r2SCAN predicts that InLuF6 (Fm-3m, no. 225) (remark: without LO-TO splitting) has a highest optical phonon frequency at Γ of 629 cm⁻¹.
r2SCAN+rVV10 predicts that GaAuCl4 (Cmcm, no. 63) (remark: without LO-TO splitting) has a highest optical phonon frequency at Γ of 408 cm⁻¹.
r2SCAN+rVV10 predicts that Au2LiK3P2 (C2/m, no. 12) (remark: without LO-TO splitting) has a highest optical phonon frequency at Γ of 515 cm⁻¹.
r2SCAN+rVV10 predicts that Lu2CdS4 (Fd-3m) (remark: without LO-TO splitting) has a highest optical phonon frequency at Γ of 355 cm⁻¹.
r2SCAN+rVV10 gives HfK4Te3Br2 (Cmcm, no. 63) (remark: without LO-TO splitting) a highest optical phonon frequency at Γ of 166 cm⁻¹.
r2SCAN predicts that BaLiCl3 (R-3c, no. 167) (remark: without LO-TO splitting) has a highest optical phonon frequency at Γ of 313 cm⁻¹.
r2SCAN+rVV10 predicts that TiCu4S4 (I-42m, no. 121) (remark: without LO-TO splitting) has a highest optical phonon frequency at Γ of 448 cm⁻¹.
r2SCAN predicts that VMg2BiO6 (Cmcm, no. 63) (remark: without LO-TO splitting) has a highest optical phonon frequency at Γ of 953 cm⁻¹.